With r2SCAN meta-GGA, we obtain for Ti$_2$NbMo (Pmmm) a density of 7.09 g/cm^3, an E$_{hull}$ (compound itself excluded from the hull) of 62 meV/atom, a crystal binding energy relative to isolated atoms of 5.37 eV atom⁻¹ and a density of states at the Fermi energy of 1.31 per eV per atom.